Computed values

RPBE on rescaled r2SCAN geometries predicts that the Mg-S pair (Mg on Cu's site and S on Cu's site) in Cu in Fm-3m (108-site supercell, 3.48 Å apart, on lattice sites 3.57 Å apart, sharing 4 host neighbours) (remark: the same calculation in r2SCAN missed its lab check on indium's pairs in Cu and Ag) has a binding energy of the complex (positive if association is favoured) of -0.008 eV.